ScTiN₂ (R3̄m) by derived from r2SCAN and from the RPA on formation and cohesion (on PBE's orbitals) -> random-phase approximation (RPA) correction to the energy of formation 0.17 eV/atom
Ba2Co2O5 (C2/c) by r2SCAN+U -> E_f -2.05 eV/atom
AuI (P42/ncm) by r2SCAN+D3 -> net magnetic moment μ 0.00 μB per atom
Pa₃ZrS₄ (Pm3̄m) by DFT (r2SCAN) -> E_f -1.73 eV/atom
Rb₂UPoO₆ (Fm3̄m) by hybrid DFT (HSE06) -> calculated band gap 3.02 eV
lutetium oxide chloride (P2₁3) by r2SCAN+rVV10 -> E_f -3.33 eV/atom; vs experiment: LuOCl (phase not stated): formation enthalpy -227 kcal/mol (298 K)
Na₃AlCr₂O₆ (Cm) by DFT (PBE) -> E_f -2.06 eV/atom
SrTcRhSi₂ (I4̄m2) by DFT (PBEsol) -> net magnetic moment μ 0.00 μB per atom
NiCrO(PO₄) (C2/c), transition: Curie by r2SCAN+U fit to orders -> mean-field Curie temperature from energy mapping 73 K, Curie–Weiss temperature Θ_CW from exchange parameters fitted to magnetic orderings -46 K, width of the magnon spectrum from mapping the energies of magnetic orders onto a spin model 18 meV, spin-wave stiffness D from energy mapping 63 meV Å²
Ta₃WSiTe₄ (C2/m) by r2SCAN+rVV10 -> volume 25.9 Å3/atom
Ba₂CoNbO₆ (P4/mbm) by r2SCAN+U -> volumetric mass density 6.43 g/cm3, energy above the lowest-energy combination of other phases 17 meV atom⁻¹
Mn₄Ni₂RhPd (I4/mmm) by DFT (r2SCAN) -> volume 13.1 Å3/atom
NaTl₂CrCl₆ (P3̄m1) by r2SCAN+U -> volumetric mass density 4.08 g/cm3
TaO2F (P4/mmm) by DFT (r2SCAN) -> volume 15.1 Å3/atom
TaNbS₄ (R3m) by r2SCAN+rVV10 -> maximum magnetic moment on an individual atom 0.45 Bohr magnetons, μ_0M 0.15 T, magnitude of the spin polarization at the Fermi level 64 %, energy change from FM to the most stable non-FM ordering 1 meV per magnetic atom
BaSr₂O₂(O₂) (Immm) by DFT (r2SCAN) -> E_f -2.52 eV/atom